Simulation summary

formula & space group & theory & result \\
\hline
CaInO6I & P312 & GAM & hole effective mass (harmonic mean over directions) 4.351 mₑ; isotropic shear modulus μ (Hill approximation) 42.95 GPa; polycrystalline Young's modulus (Hill) 110.7 GPa; elastic stiffness coefficient c11 197.7 GPa; elastic stiffness coefficient c12 94.34 GPa \\
GdSeF & P4/nmm & HSE06 & hole effective mass (harmonic mean over directions) 0.384 mₑ; largest single-site spin moment (m_max) 6.992 μB \\